Compound  Case  Functional  Remark  lg(r_net / s⁻¹) per site, competing pathways excluded, T = 250 °C  lg(r_net / s⁻¹) per site, competing pathways excluded, T = 400 °C  lg(r_net / s⁻¹) per site, competing pathways excluded, T = 550 °C
clean Mo(110)  reaction [C4H9S]* + TaCl5 → Cl* + [C4H9S]TaCl4* at a full inhibitor layer of butanethiol (bound by BuSH → C4H9S* + ½ H2; 5.9 per nm²), less one molecule per cell,, 1.54 nm² slab cell, gas phase at 10 Pa  transition-state theory on optB88-vdW//r²SCAN+rVV10  not checked against measurements; from a constrained structure, not a true saddle; its electronic state is in doubt; other bonds change too; the adsorbed precursor is ionized, so this holds only at about one per cell; the separated products may be too high; the top may be a constrained point on the way into the layer; with estimated vibrations  -7.4  -5.9  -4.9